First-principles data

H in hcp Ru at the symmetric tilt grain boundary with boundary plane (11-22) and rotation axis [1-100] (substituting for Ru 0.5 Å from the boundary plane, one solute atom per 0.95 nm²) was studied in DFT (r2SCAN) (remark: this method missed its lab check; the solute relaxes over 1 Å off that site), where its segregation energy from an interstitial site in bulk Ru (negative if bound) equals 1.86 eV.